{"compound": "Os on amorphous ZrO2", "method": "DFT-r2SCAN", "remark": "a learned potential made the glass", "work function of the metal surface exposed by separating the interface [eV]": 4.88, "W_sep (unrelaxed) [J m-2]": 2.54}
{"compound": "AlMg on a-ZrO₂", "method": "DFT-r2SCAN", "remark": "a learned potential made the glass", "work function of the metal surface exposed by separating the interface [eV]": 3.71, "W_sep (unrelaxed) [J m-2]": 2.05}
{"compound": "LaRh on a-HfO₂", "method": "DFT-r2SCAN", "remark": "a learned potential made the glass", "work function of the metal surface exposed by separating the interface [eV]": 2.69, "W_sep (unrelaxed) [J m-2]": 2.69}
{"compound": "Zr on a-HfSiO₄", "method": "DFT-r2SCAN", "remark": "a learned potential made the glass", "work function of the metal surface exposed by separating the interface [eV]": 3.30, "W_sep (unrelaxed) [J m-2]": 2.71}